DFT results

VAu in Pmma, in the VPt lattice | DFT (r2SCAN) | lowest optical phonon frequency at Γ (imaginary shown as negative) 88.74 cm⁻¹
Hg2SnGeAs4 in I-42m | r²SCAN+SOC | near-Fermi-level density of states (DOS, window half-width ≈ 0.2 eV) 0.088 states/eV per atom